compound & case & theory & remark & result \\
\hline
amorphous In-Ga-Zn oxide (In:Ga:Zn = 2:1:3) & O atom (bonded to 4 Zn; 3.37 Å from the defect) at an O vacancy holding two H (charge 0; as two H on metals; the missing O was bonded to 3 In and 1 Zn; nearest metals In at 2.0 Å, In at 2.1 Å, Zn at 2.5 Å, In at 2.6 Å and Zn at 3.2 Å) & r2SCAN & not checked against measurements; a learned potential made the glass; with the core hole its sign may differ & initial-state O 1s binding-energy shift (relative to its element's mean in the defect-free film) -0.13 eV; initial-state O 1s binding-energy shift (relative to the same atom without the defect) -0.08 eV \\
a single W adatom on Cu(110) under 3% of biaxial tension & - & transition-state theory on r2SCAN+rVV10 & not checked against measurements; the adatom is metastable, as it's lower once it enters or rearranges the surface; functionals disagree on its spin & rate per path of hopping in the second easiest direction (25 °C) 2.5e-17 s⁻¹; rate per path of hopping in the second easiest direction (100 °C) 1.6e-11 s⁻¹; rate per path of hopping in the second easiest direction (250 °C) 6.7e-05 s⁻¹; rate per path of hopping in the second easiest direction (400 °C) 0.32 s⁻¹ \\
amorphous In-Ga oxide (In:Ga = 1:1) & Ga atom (bonded to 5 O; 3.78 Å from the defect) at interstitial H (charge -1; as a hydroxyl; nearest metals Ga at 2.4 Å, In at 2.7 Å, In at 2.8 Å, Ga at 3.0 Å and Ga at 3.1 Å) & r2SCAN & not checked against measurements; a learned potential made the glass; it may ionize in a larger cell; metals trap two of the electrons, and in HSE06 such forms are almost never as stable as charge +1; without the cell's charged background, about 0.2 eV higher per unit of positive charge; with the core hole its sign may differ & initial-state Ga 1s binding-energy shift (relative to its element's mean in the defect-free film) -0.29 eV; initial-state Ga 1s binding-energy shift (relative to the same atom without the defect) -0.18 eV \\
interstitial hydrogen in amorphous indium tin zinc oxide (In:Sn:Zn = 4:1:1) & mean over sites & HSE06 (relaxed in HSE06) & a learned potential made the glass; not checked against measurements; the RPA puts such levels lower in energy; some of its traps are shallow in r2SCAN, and may ionise in a larger cell & transition level below conduction band (+1/-1) -1.03 eV; transition level below conduction band (+1/-1, after any downhill hop at each charge) -1.05 eV \\
3-layer stack of α-In2Se3-type Ga2Se3 (fourfold side down) in AbBcA BcCaB CaAbC stacking & sites lettered from the bottom, anions in capitals & rev-vdW-DF2 & not checked against measurements; rough, as the gap is nearly or fully closed & valence band maximum relative to the vacuum above -6.182 eV; conduction band minimum relative to the vacuum above -6.330 eV \\
amorphous SiO$_2$ with a surface OH density of 4.1 nm⁻² & band of the O-H stretch of OH bonded to Si (2 modes per cell) at the reacting site after the step O-H* + O-MoOCl3* → (O)2MoOCl2* + HCl (earlier: MoOCl4 binds at O-H and loses Cl as HCl), 1.5 nm² cell & r2SCAN+rVV10 & one small patch, and a learned potential made the glass; the product may have lower forms & mean length of the stretching bonds 0.960 Å; Cartesian force constant between the bond's two atoms (along the bond) 50.7 eV/Å² \\
(2×1)-reconstructed Si(100) surface with each dimer atom capped by a single F & etch step (*Ge)(*Si)(*SiF)SiF + F(g) → (*Ge)(*SiF)SiF2 + *Si• (F• breaking the Si-Si back bond; Ge in place of one of the site's Si neighbours), 1.18 nm² cell & RPBE//r2SCAN+rVV10 & not checked against measurements & reaction energy (from the separated reactants to the product) -3.37 eV \\
hydroxylated anatase TiO$_2$(001) surface (4.7 terminal OH/nm²) & surface Ti atom (bonded to 5 O, and to O of the adsorbate; 1.6 Å below the adsorbate-free surface's top heavy atom) beside intact adsorbed EtOH, coverage 0.78 per nm² & HSE06 ΔSCF on r2SCAN+rVV10 geometries & the real surface's full reconstruction is left out; its calibration, in a metal, may not carry over; less sure for a transition metal in a compound & core-level Ti 2p3/2 binding energy (from the vacuum level of the adsorbate-free surface, calibrated to one measured line) 463.86 eV \\
H_i near the o-HfO$_2$(100)/a-Al$_2$O$_3$ interface & 1.5 Å into the orthorhombic HfO2 from interface 1, bonded to 1 Hf + 1 O at charge +1, bonded to 2 Hf at charge -1 & HSE06 & one site in one model; a metastable level; the H stays a proton, with its electrons on the stack's own atoms; this method missed its lab check & transition level above valence band of orthorhombic HfO2 (+1/0) 5.46 eV; transition level below conduction band of orthorhombic HfO2 (+1/0) 0.57 eV; transition level above valence band of amorphous Al2O3 (+1/0) 5.14 eV; transition level below conduction band of amorphous Al2O3 (+1/0) 0.30 eV; transition level above valence band of orthorhombic HfO2 (0/-1) 2.60 eV; transition level below conduction band of orthorhombic HfO2 (0/-1) 3.43 eV \\
polar Pca2₁ Hf$_{0.5}$Zr$_{0.5}$O$_2$ with cation-site fractions of 9.38% Sc and 9.38% V & stress-free, one quasi-random Hf13Zr13Sc3V3O64 cell & r2SCAN+rVV10 & - & mean Bader charge of Sc 2.13 e; mean Bader charge of Hf 2.72 e; mean Bader charge of Zr 2.69 e; mean Bader charge of V 2.36 e; mean Bader charge of O -1.31 e \\
amorphous SiOₓ with x = 1.5 (modelled as Si44O66) & reaction Si-Si + HCl → Si-Cl + H-Si of one molecule with one Si-Si bond, at one 2.42 Å bond picked for a low product, with the attacked Si bonded to 2 O and 2 Si, and the leaving Si to 2 O and 2 Si at angles of 102°, 111° and 117° to the bond, at the transition state & r2SCAN+rVV10 & the glass is a bond-switching model; other bonds change too; the highest of 3 saddles & imaginary wavenumber with the rest of the glass held still 204 cm-1; distance from the attacked Si to the leaving Si 3.46 Å; distance from the attacked Si to the molecule's Cl 2.08 Å; distance from the molecule's Cl to the transferred H 3.66 Å; distance from the leaving Si to the transferred H 1.84 Å \\
gaseous Zn(OH)(Me-amd) & name: (N,N'-dimethylacetamidinato)(hydroxo)zinc & binary-encounter-Bethe (BEB) theory on G0W0 levels//ωB97X-D3(BJ) & not checked against measurements & electron energy at the peak of the ionization cross section 86 eV \\
initially clean GaAs(110) with 3.0 Cl atoms added per nm² & recoil ejection of As from the surface, kick along the outward normal to the As atom, which has 2 As-Ga and 1 As-As bonds to the surface and lies 0.50 Å below the highest atom, 1.35 nm² cell at 0 K, one trajectory after a recoil of 6.337 eV & r2SCAN molecular dynamics & - & kinetic energy of the As along the normal (at 14.42 fs) 5.32 eV; kinetic energy of the As along the normal (at 27.38 fs) 3.74 eV; kinetic energy of the As along the normal (at 47.23 fs) 1.93 eV; kinetic energy of the As along the normal (at 73.39 fs) 1.12 eV; kinetic energy of the As along the normal (at 104.65 fs) 0.82 eV; kinetic energy of the As along the normal (at 140.37 fs) 0.65 eV \\
amorphous In-Ga-Zn-O (In:Ga:Zn = 3:2:1) & O atom (bonded to 3 In and 1 Zn; 3.78 Å from the defect) at interstitial H (charge +1; as a hydroxyl; nearest metals In at 2.5 Å, Zn at 2.5 Å, Zn at 2.8 Å, In at 2.9 Å and In at 3.0 Å) & HSE06 on r2SCAN geometries & such values missed their lab check; a learned potential made the glass & quadrupole coupling C_Q of ¹⁷O 2.98 MHz \\
c-indium oxide & F interstitial, net spin 1 μB at charge 0 and 0 μB at charge -1 & r2SCAN & one vibration describes it poorly; the host also self-traps holes; from an extrapolated curve; such barriers missed their lab check, and real ones can be far lower & classical capture barrier from the configuration-coordinate curves (hole capture at charge -1) 0.11 eV; Marcus capture barrier (hole capture at charge -1) 0.16 eV \\
amorphous In-Ga-Zn-O (In:Ga:Zn = 1:1:4) & Zn atom (bonded to 4 O; 3.11 Å from the defect) at interstitial H (charge +1; as a hydroxyl; nearest metals Zn at 2.3 Å, Ga at 2.4 Å, Zn at 2.5 Å, Ga at 2.6 Å and Zn at 3.1 Å) & HSE06 on r2SCAN geometries & such values missed their lab check; a learned potential made the glass; includes a lasting rearrangement of the glass; the sign means little, as η is near 1 & quadrupole coupling C_Q of ⁶⁷Zn 6.4 MHz \\